Crystal & Case & Functional & Remark & Result \\
\hline
a regular Al-O bond near the interface of amorphous Al2O3 on amorphous InGaZnO4 & 0.1 Å into the amorphous InGaZnO4 from interface 1, total charge 0, reaction: Al-O + H2 → Al-H + H-O & r2SCAN+rVV10 & one path at one site in one model; the bonds that change differ from those named; a doubtful saddle; no saddle lies above both ends; not checked against measurements & forward barrier 1.67 eV; reverse barrier 0.00 eV \\
regular zinc-oxygen bond near the interface of amorphous HfO2 on amorphous InGaZn4O7 & 0.2 Å into the amorphous HfO2 from interface 1, total charge 0, reaction: Zn-O + H2 → Zn-H + H-O & HSE06 & one path at one site in one model; an end point may not be fully relaxed; the reactants have a lower arrangement; not checked against measurements & forward barrier 0.24 eV; reaction energy (final less initial state) -0.82 eV \\
V_O defect in the interface region of a-ZrO2 on a-SiO2 & 2.7 Å into the amorphous ZrO2 from interface 1, total charge +1, reaction: H in the O vacancy → the vacancy + H on a nearby anion & HISS & one path at one site in one model; not checked against measurements & forward barrier 3.04 eV \\
three-coordinated Si defect (2 × Si, 1 × O neighbors) near the interface of Si(001) with HfO2 & 0.4 Å into the Si from interface 1, the upper (001) face of Si against HfO2, total charge 0, reaction: Si-H → bare Si + H on a nearby anion & r2SCAN & one path at one site in one model; the same calculation in HSE06 missed its lab check & forward barrier 1.73 eV \\
ordinary near-interface As–As bond in Al2O3/In0.5Ga0.5As(001) (As-terminated substrate) & 1.2 Å into the In0.5Ga0.5As from interface 2, the lower As-terminated (001) face of In0.5Ga0.5As against Al2O3, total charge 0, reaction: As-As + H2 → As-H + H-As & HSE06 & one path at one site in one model; a higher saddle may be missing; more than one step, with one saddle converged; not checked against measurements & forward barrier 0.89 eV; reverse barrier 0.97 eV \\
vacant O site near the interface of orthorhombic-phase Hf0.5Zr0.5O2(100) on amorphous SiO2 & 0.7 Å into the orthorhombic Hf0.5Zr0.5O2 from interface 1, total charge +2, reaction: H in the O vacancy + H on a nearby anion → the vacancy + H2 & HSE06 & one path at one site in one model; not checked against measurements & forward barrier 1.12 eV; reverse barrier 0.26 eV; reaction energy (final less initial state) 0.86 eV \\
dangling bond on an N atom bonded to two Si, near Si3N4/polar-Al0.25Ga0.75N interfaces & 3.3 Å into the amorphous Si3N4 from interface 2, the N face, (000-1), of Al0.25Ga0.75N against Si3N4, total charge +1, reaction: N-H + H on an anion → bare N + H2 & HISS & one path at one site in one model; the bonds that change differ from those named; an end point may not be fully relaxed; more than one step, with one saddle converged; a lower spin state wasn't relaxed; not checked against measurements & forward barrier 4.51 eV \\
regular Si-N bond near the interface of nitrided SiO2 on Si(001) & 1.5 Å into the amorphous SiO2 from interface 1, total charge 0, reaction: Si-N + HF → Si-F + H-N & HISS & one path at one site in one model; may include a change elsewhere in the stack; more than one step, with one saddle converged; not checked against measurements & forward barrier 0.70 eV; reverse barrier 1.49 eV \\
a Si dangling bond (backed by three O) near the interface of SiO2 on the polar faces of 4H-SiC & 4.6 Å into the amorphous SiO2 from interface 1, the Si face, (0001), of 4H-SiC against SiO2, total charge 0, reaction: Si-H → bare Si + H on a nearby anion & r2SCAN & one path at one site in one model; the same calculation in HSE06 missed its lab check & forward barrier 3.64 eV; reverse barrier 1.24 eV; reaction energy (final less initial state) 2.40 eV \\
threefold-coordinated Si atom with one dangling bond and three O neighbours, near the interface between SiO2 and Si0.75Ge0.25(001) strained to the Si lattice & 3.6 Å into the amorphous SiO2 from interface 2, total charge 0, reaction: Si-H + H′2 → Si-H′ + HH′ & r2SCAN+rVV10 & one path at one site in one model; the same calculation in HSE06 missed its lab check & forward barrier 2.35 eV; reverse barrier 2.62 eV; reaction energy (final less initial state) -0.27 eV \\
regular O site near the interface between amorphous InGa3Zn2O8 and amorphous HfO2 on top of it & 0.9 Å into the amorphous HfO2 from interface 2, total charge +1, reaction: O-H → H on another O, sought towards the channel's middle & r2SCAN & one path at one site in one model; the reactants have a lower arrangement; not checked against measurements & forward barrier 0.49 eV; reaction energy (final less initial state) -0.18 eV \\
a regular O atom near the interface of amorphous SiO2 on β-Ga2O3(-201) & 0.4 Å into the amorphous SiO2 from interface 2, total charge +1, reaction: O-H → H on another O, sought towards the channel's middle & r2SCAN & one path at one site in one model; not checked against measurements & forward barrier 0.62 eV; reverse barrier 0.19 eV; reaction energy (final less initial state) 0.43 eV \\